First-principles data

## C₁₆H₁₄IN₃S₂ [P1], 3 GPa
r²SCAN+D3(BJ) results
remark: doubtful
hole conductivity effective mass (directional harmonic mean): 6.923 m0